Crystal & Space group & Functional & Total magnetic moment per atom [μB/atom] \\
\hline
Ni3PdPt3 & R-3 & r2SCAN & 0.59 \\